DFT results

compound; system; functional; remark; result
CH3O adsorbed on Mo(110) precovered with 2.3 acac per nm²; 1.75 nm² cell, acac: acetylacetonate; RPBE//rev-vdW-DF2; "the same calculation in rev-vdW-DF2 missed its lab check on clean surfaces; the layer has a lower arrangement that the search missed"; formation energy (gas-phase references: CH₄, H₂O, H₂) 0.75 eV
Al(N(CH₃)₂)3Cl adsorbate on the Al-terminated ZrAl₃(110) surface (D0₂₃ structure); -; RPBE//rev-vdW-DF2; the same calculation in rev-vdW-DF2 missed its lab check; formation energy (reference states: Al(s), CH₄(g), NH₃(g), HCl(g), H₂(g)) 4.39 eV
Al(C₂H₅)* on Al-terminated Ni₂Al₃(10-11); -; RPBE//rev-vdW-DF2; the same calculation in rev-vdW-DF2 missed its lab check; reaction energy of formation from solid aluminum, gaseous CH₄ and gaseous H₂ 1.05 eV
CHOH on Ir(100); -; rev-vdW-DF2; this method missed its lab check; formation energy (gas-phase references: CH₄, H₂O, H₂) 0.64 eV